DFT results

When H6LaNaRu (F-43m) is calculated with r²SCAN+SOC, the E_form is -0.6 eV atom⁻¹.
We ran r²SCAN-L on Al2Ni3Y (Cmmm) (remark: doubtful: it includes the strain energy of another functional's geometry) and found that its E_form is -0.6 eV atom⁻¹.
When SrIrCuZn (R3m) is calculated with mBEEF (remark: doubtful: it includes the strain energy of another functional's geometry), the E_form is -0.2 eV atom⁻¹.
When MgO2Zn (Pmmn) is calculated with PBEsol+D3(BJ) (remark: doubtful: it includes the strain energy of another functional's geometry), the E_form is -2.2 eV atom⁻¹.
When Ni3Ta4 (P6/mmm) is calculated with SevenNet-l3i5 (machine-learned potential), the E_form is -0.2 eV atom⁻¹.
We ran PBEsol on CuIr2Pt (Fm-3m) and found that its E_form is 0.3 eV atom⁻¹.
When Hf2O8SiZr (I-4) is calculated with PBEsol, the E_form is -3.4 eV atom⁻¹.
When As5Ga2In3 (R3m) is calculated with r2SCAN, the E_form is -0.4 eV atom⁻¹.
We ran LDA on BaCaCdAs2 (Cmc21) (remark: doubtful: it includes the strain energy of another functional's geometry) and found that its E_form is -1.0 eV atom⁻¹.
We ran HSE06 on B2CrFe (Amm2) (remark: doubtful) and found that its E_form is -0.1 eV atom⁻¹.
When Al3As3InN (Pm) is calculated with PET-MAD-S 1.6 (machine-learned potential), the E_form is -0.5 eV atom⁻¹.
When LuNaO6P2 (R3) is calculated with SevenNet-l3i5 (machine-learned potential) (remark: doubtful: it relaxed to a cell whose proportions differ from the given one's by over 8%), the E_form is -2.3 eV atom⁻¹.